Sn(NMe2)4 adsorbed on amorphous SiO2 with 4.1 OH per nm² (coverage 0.69 per nm², reacted: SnC8H25N4 (with H from the surface, on O)) was studied in rev-vdW-DF2//r2SCAN+rVV10 (remark: the same calculation in r2SCAN+rVV10 missed its lab check; one small patch, and a learned potential made the glass; the surface is metastable, as it has a lower form; other products may be lower), where its ΔE$_{ads}$, reactive, from the gas phase (exothermic < 0) equals -1.97 eV.

Within HSE06-D3//r2SCAN+rVV10, SiH$_{3}$ on clean Si(100)-p(2×2) with buckled dimers (coverage 0.85 per nm², reacted: split into SiH (on Si) and 2 × H (on Si), 2 Si-H bonds opened) (remark: the same calculation in r2SCAN+rVV10 missed its lab check; other products may be lower) is found to have a ΔE$_{ads}$, reactive, from the gas phase (exothermic < 0) of -3.63 eV.

Within r2SCAN+rVV10, MoF$_{6}$ adsorbed on the clean m-HfO$_{2}$($\bar{1}$11) surface (coverage 0.76 per nm², reacted: split into MoF5 (on Hf and O) and F (on Hf), 1 Mo-F bond opened) (remark: not checked against measurements; other products may be lower) is found to have a ΔE$_{ads}$, reactive, from the gas phase (exothermic < 0) of -3.42 eV.

Within r2SCAN+rVV10, WOCl$_{4}$ on clean Ge(100)-p(2×2) with buckled dimers (coverage 0.78 per nm², reacted: split into WOCl3 (on Ge) and Cl (on Ge), 1 W-Cl bond opened) (remark: this method missed its lab check; other products may be lower) is found to have a ΔE$_{ads}$, reactive, from the gas phase (exothermic < 0) of -2.42 eV.

H$_{2}$O$_{2}$ on the Si$_{0.5}$Ge$_{0.5}$(100) surface bearing OH on Si and H on Ge of every dimer in the alternate-side configuration (coverage 0.82 per nm², reacted: split into O (on Si), OH (on Si) and OH2 (with OH from the surface, unbound), 1 O-O and 1 O-H bonds opened) was studied in rev-vdW-DF2//r2SCAN+rVV10 (remark: not checked against measurements; one random arrangement of the alloy; other products may be lower), where its ΔE$_{ads}$, reactive, from the gas phase (exothermic < 0) equals -5.37 eV.

Within HSE06-D3//r2SCAN+rVV10, CH2 adsorbed on hydroxylated α-Al2O3(0001), with 15.3 bridging OH per nm² (coverage 0.73 per nm², reacted: CH3 (with H from the surface, on O)) (remark: not checked against measurements; other products may be lower) is found to have a ΔE$_{ads}$, reactive, from the gas phase (exothermic < 0) of -3.99 eV.

Within vdW-DF2, HCHO/H(1 ML, fcc)/Ru(0001) (coverage 0.99 per nm², reacted: CH3O (with H from the surface, on Ru)) (remark: not checked against measurements; other products may be lower) is found to have a ΔE$_{ads}$, reactive, from the gas phase (exothermic < 0) of -0.98 eV.

WF6 adsorbed on bare monoclinic ZrO2(-111) (coverage 0.75 per nm², reacted: split into WF5 (on O and Zr) and F (on Zr), 1 W-F bond opened) was studied in ωB97M-V//r2SCAN+rVV10 (remark: not checked against measurements; other products may be lower), where its ΔE$_{ads}$, reactive, from the gas phase (exothermic < 0) equals -2.85 eV.

Within HSE06-D3//r2SCAN+rVV10, trisilylamine adsorbed on hydroxylated wurtzite ZnO(10-10), with 3.0 terminal OH, 3.0 bridging OH and 3.0 H2O per nm² (coverage 0.75 per nm², reacted: split into Si3NOH9 (with OH from the surface, unbound) and H (on Zn), 1 Si-H bond opened) (remark: not checked against measurements; other products may be lower) is found to have a ΔE$_{ads}$, reactive, from the gas phase (exothermic < 0) of -1.08 eV.